ordered Ga0.125Al0.875N (Cm), K substituting for Ga (K_Ga), atomically ordered alloy; r²SCAN with HSE06 band edges + a polaron self-interaction correction; zero phonon line (electron capture at charge -1) 2.66 eV; relaxation energy (electron capture at charge -1) 0.80 eV; mean phonon energy (electron capture at charge -1) 74 meV; lower bound on the Huang Rhys factor (electron capture at charge -1) 10.8; classical barrier to nonradiative capture (electron capture at charge -1) 1.08 eV; emission width at 300 K (electron capture at charge -1) 0.61 eV
one Mg_Si substitutional defect in the outermost atomic plane of the C49-TiSi2(021) surface with Si termination, axes a < c < b; BEEF-vdW on rescaled rev-vdW-DF2 geometries (remark: the same calculation in rev-vdW-DF2 missed its lab check on pure metals; the real surface would probably be partly covered by its own adatoms; metastable, as the impurity lies lower away from the site); substitution energy (Mg taken from solid Mg, Si returned to solid Si) 0.09 eV; segregation energy (from the like site 5.4 Å deep, negative if this site is favored) -1.20 eV
amorphous Si2N2O whose surface holds 1.7 NH2, 3.4 OH and 3.4 NH per nm², following adsorption of 5.1 HF per nm², removal of one surface atom as NH3(g), simulation cell with a 1.18 nm² cross-section parallel to the surface; r²SCAN+rVV10 (remark: not checked against measurements; a rebuilt layer, which a real surface needn't reach; an upper bound; one patch of a glass that a learned potential made; the starting surface has a lower form); removal energy (at the easiest site found, with any ligands taken from the surface) 0.66 eV
gas-phase ion-pair formation e⁻ + MnCp(CO)(NH3) → Mn(CO)(NH3)⁺ + Cp⁻ + e⁻; ωB97M-V//ωB97X-D3(BJ) (remark: not checked against measurements; a ground state's spin is unsure); thermochemical threshold energy at 0 K 6.87 eV
monoclinic O2Zr, complex formed by Y substituting for Zr and Cl substituting for O (Y_Zr–Cl_O), charge +1, spin 1/2, on the O site with 3 Zr at a mean 2.09 Å, about C1 symmetry, nucleus: O with 3 Zr at 2.21 to 2.30 Å and 1 Cl at 2.37 Å, with the most spin; DFT-HSE06 (remark: this charge is never the stable one); isotropic ¹⁷O hyperfine coupling a -49.9 MHz; axial ¹⁷O hyperfine coupling b (A∥ = a + 2b) -118 MHz; quadrupole coupling eQVzz/h of ¹⁷O -13.0 MHz; field-gradient asymmetry η 0.18; net spin on the atom (in its Voronoi cell) 0.769 electrons; net s spin on the atom (in its PAW sphere) 0.012 electrons
cubic Y2O3 (Ia-3), Zr on Y's site next to interstitial O, charge +1, C1 symmetry; HSE06 at r²SCAN's lattice; bond length O-O (at the defect) 1.445 Å
amorphous In-Ga-Zn-O (In:Ga:Zn = 3:2:1), O atom (bonded to 2 Ga and 1 Zn; 2.82 Å from the defect) at an O vacancy holding one H (charge +1; as H on metal; the missing O was bonded to 2 In, 1 Ga and 1 Zn; nearest metals Ga at 1.8 Å, Zn at 2.1 Å, In at 2.2 Å, In at 2.5 Å and In at 3.4 Å); LAK on r²SCAN geometries (remark: such values missed their lab check; a learned potential made the glass); quadrupole coupling C_Q of ¹⁷O 5.57 MHz
fluorinated monoclinic HfO2(001), with 7.6 bridging F per nm², O atom (bonded to O and 2 Hf of the surface) of adsorbed atomic O, coverage 0.95 per nm²; r²SCAN+rVV10 (remark: one of several forms of this termination; the surface is metastable, as it has a lower form); bond length O-O (to the surface) 1.49 Å; shortest bond length O-Hf (to the surface) 2.07 Å; longest bond length O-Hf (to the surface) 2.24 Å; height above the adsorbate-free surface's top heavy atom -0.2 Å